DFT results

La₄Ru₄SnGeSi₂ (I4mm, no. 107) by GGA-PBEsol -> incompressibility 78 GPa
YCo₄Sn₆ (I4̄2m, no. 121) by r2SCAN meta-GGA -> incompressibility 112 GPa